DFT results

Crystal, Space group, System, Theory, Remark, Result
Ag3 Mg2 O6 Pt1, "C2/m, no. 12", "(010) facet, 13.8 Å film", LDA, -, DOS near EF (about ±0.2 eV) 0.594 states/eV per atom
Nb4NiInC2, P-6m2, "(11-20) surface, 6.2 Å film", GGA-PBEsol, -, DOS near EF (about ±0.2 eV) 0.652 states/eV per atom
VMoO5, Cm, "(010) surface, 5.6 Å film", r²SCAN, -, DOS near EF (about ±0.2 eV) 0.213 states/eV per atom
Ag2 Au1 In1, "P-3m1, no. 164", -, HSE, -, DOS near EF (about ±0.2 eV) 0.241 states/eV per atom; mean Fermi speed 12.40 10⁵ m/s
Pt1 Sb1 Sr1, "P-6m2, no. 187", "(11-20) facet, 6.8 Å film", MS-B86bl, -, DOS near EF (about ±0.2 eV) 0.778 states/eV per atom
Mg2 Si1, "P-62m, no. 189", "(10-10) facet, 6.1 Å film", mTASK, doubtful, DOS near EF (about ±0.2 eV) 0.432 states/eV per atom
Co3 Ga4, "R-3m, no. 166", "(0001) facet, 6.4 Å film", r²SCAN, -, DOS near EF (about ±0.2 eV) 0.612 states/eV per atom
LaBi2Sb2, Cmcm, "(001) surface, 4.7 Å film", LDA, -, DOS near EF (about ±0.2 eV) 0.425 states/eV per atom
Ag1 Au2 Zn1, "R-3m, no. 166", -, SG4, -, DOS near EF (about ±0.2 eV) 0.259 states/eV per atom; mean Fermi speed 11.52 10⁵ m/s
Rh2 Ru1, "I4/mmm, no. 139", -, GGA-PBEsol, -, DOS near EF (about ±0.2 eV) 0.947 states/eV per atom; mean Fermi speed 5.617 10⁵ m/s
Ba3MgAg2, P4/mmm, "(110) surface, 5.7 Å film", r²SCAN, -, DOS near EF (about ±0.2 eV) 0.941 states/eV per atom
Sc3BiTe2, Immm, "(001) surface, 18.6 Å film", HSE12s, -, DOS near EF (about ±0.2 eV) 0.616 states/eV per atom
HfIrSn, -, "(110) film, about 9 Å thick, with Pt for the outermost Ir", LDA, -, DOS near EF (about ±0.2 eV) 0.973 states/eV per atom
CoCu4, -, "(0001) film, about 10 Å thick ({111} on the underlying cubic axes), with Ru for the outermost Cu", HSE, -, DOS near EF (about ±0.2 eV) 0.498 states/eV per atom; spin polarization around the Fermi energy -31.45 %; maximum local spin moment 2.018 μB
Mo2 N6 Ti1 Zr3, "C2/m, no. 12", "(110) facet, 8.9 Å film", r²SCAN+D3(BJ), -, DOS near EF (about ±0.2 eV) 0.307 states/eV per atom
LaScRhSi2, I-4m2, "(100) surface, 8.3 Å film", HSE, -, DOS near EF (about ±0.2 eV) 0.443 states/eV per atom